InBi (P4/nmm) was studied in PW91 (remark: doubtful), where its DOS near E_F (about ±0.2 eV) equals 0.283 states/eV per atom.
Hf3CN2 (Immm) was studied in r²SCAN, where its DOS near E_F (about ±0.2 eV) equals 0.244 states/eV per atom.
A freestanding sheet of ZnSiCS (R3m) (2 monolayers) was studied in PBE+D4, where its DOS near E_F (about ±0.2 eV) equals 0.228 states/eV per atom.
Within r²SCAN, the (110) surface of TaVC2 (P4/mmm) (8.6 Å film) is found to have a DOS near E_F (about ±0.2 eV) of 0.546 states/eV per atom.
Within GGA-PBEsol, dhcp Pd(10-10) surface (d_slab = 9.5 Å) is found to have a DOS near E_F (about ±0.2 eV) of 2.147 states/eV per atom.
Within GGA-PBE, HfZrNiP(010) surface (P21/m) (d_slab = 7.2 Å) is found to have a DOS near E_F (about ±0.2 eV) of 0.856 states/eV per atom.
epsilon-TaN(10-10) surface (P-62m) (d_slab = 15.1 Å) was studied in r²SCAN, where its DOS near E_F (about ±0.2 eV) equals 0.301 states/eV per atom.
Within PW91, a (111) thin film of Co (thickness ≈ 8 Å, Au substituted for the outermost Co) is found to have a DOS near E_F (about ±0.2 eV) of 0.412 states/eV per atom, a spin polarisation of the electronic states near the Fermi level of -38.43 % and a maximum site-projected spin moment of 1.701 μB.
A (110) film of ScS (about 9 Å thick, with Pb for the outermost Sc) was studied in r²SCAN, where its DOS near E_F (about ±0.2 eV) equals 0.372 states/eV per atom.
Fe5Ni2(100) surface (C2/m) (d_slab = 4.1 Å) was studied in GGA-PBE, where its DOS near E_F (about ±0.2 eV) equals 1.097 states/eV per atom, its spin polarisation of the electronic states near the Fermi level equals -66.29 % and its maximum site-projected spin moment equals 2.793 μB.
B32 LiCd(111) surface (d_slab = 3.8 Å) was studied in BLYP (remark: doubtful), where its DOS near E_F (about ±0.2 eV) equals 0.302 states/eV per atom.
Within GGA-PBE, L12 LaPb3(111) surface (Pm-3m) (d_slab = 11.5 Å) (remark: doubtful) is found to have a DOS near E_F (about ±0.2 eV) of 0.814 states/eV per atom.
A (001) thin film of HfSi2 (thickness ≈ 9 Å, Ti substituted for the outermost Hf) was studied in GGA-PBEsol, where its DOS near E_F (about ±0.2 eV) equals 0.384 states/eV per atom.
Si3C(11-20) surface (R3m) (d_slab = 9.9 Å) was studied in GGA-PBEsol, where its DOS near E_F (about ±0.2 eV) equals 0.307 states/eV per atom.
L12 La3In was studied in GGA-PBE, where its DOS near E_F (about ±0.2 eV) equals 1.470 states/eV per atom.
Within WC, the (001) surface of TaB (Cmcm) (6.3 Å film) is found to have a DOS near E_F (about ±0.2 eV) of 0.364 states/eV per atom.